DFT results

Within r²SCAN+rVV10, Ni2PtSn4 [No. 166] is found to have a Wulff shape elongation of 1, a Wulff shape flatness of 1.049, an area fraction of the dominant facet family in the Wulff shape of 35 %, a Wulff-averaged surface energy of 1.27 J/m², a formation energy E_f of 5 nm NPs of -0.148 eV atom⁻¹ and a particle sphericity from the Wulff construction of 0.96. Within r²SCAN+rVV10, Mg4GeSi [R-3m] is found to have a Wulff shape elongation of 1, a Wulff shape flatness of 1, an area fraction of the dominant facet family in the Wulff shape of 75 %, a Wulff-averaged surface energy of 0.77 J/m², a formation energy E_f of 5 nm NPs of -0.134 eV atom⁻¹ and a particle sphericity from the Wulff construction of 0.846. Th5PSe4 [No. 139] was studied in r²SCAN+rVV10, where its Wulff shape elongation equals 1, its Wulff shape flatness equals 1.05, its Wulff-averaged surface energy equals 0.88 J/m², its formation energy E_f of 5 nm NPs equals -1.541 eV atom⁻¹ and its area fraction of {001} facets in the Wulff shape equals 34.3 %. Within r²SCAN, BaPdF4 [No. 140] is found to have a Wulff shape elongation of 1, a Wulff shape flatness of 1.483, an area fraction of the dominant facet family in the Wulff shape of 47 %, a Wulff-averaged surface energy of 0.38 J/m² and a formation energy E_f of 5 nm NPs of -2.760 eV atom⁻¹.